O adsorbed on clean Al(100), coverage 25.1 nm⁻², 1.27 nm² cell; r²SCAN+rVV10 (remark: a rebuilt layer, which a real surface needn't reach; from a provisional projection); mean ICOHP of the intact back bonds to Al before the modification (surface Al bonded to 1 O of the added atoms) -1.68 eV; mean ICOHP of the intact back bonds to Al after the modification (surface Al bonded to 1 O of the added atoms) -1.48 eV
HCl/α-Al2O3(0001) adsorption system (0.7 molecules nm⁻², initially clean surface), 1.37 nm² cell; r²SCAN+rVV10 (remark: from a provisional projection); mean ICOHP of the intact back bonds to Al before the modification (surface O bonded to 1 H of the added atoms) -5.83 eV; mean ICOHP of the intact back bonds to Al after the modification (surface O bonded to 1 H of the added atoms) -4.03 eV